DFT results

1. borosilicate glass with four B to 15 Si (modelled as Si30B8O72), one Ar atom, at one cell's lowest site, centred 3.22 Å from the nearest atom of the undisturbed glass, closest contact Ar to O 3.27 Å: r2SCAN+rVV10 (remark: not checked against measurements; the glass is a bond-switching model) solution energy E_sol (gas-phase reference, negative = bound) -0.28 eV, zero-point correction to the dissolution energy 0.01 eV
2. atomic H adsorbed on Si-terminated C54-TiSi2(111) precovered with 7.3 Cl per nm², 1.36 nm² cell: rev-vdW-DF2 (remark: the surface itself rearranges; the layer has a lower arrangement that the search missed; may include a further rebuilding of the surface) minimum bond length from adsorbed-species hydrogen to surface silicon 1.62 Å, minimum bond length from adsorbed-species hydrogen to surface titanium 1.89 Å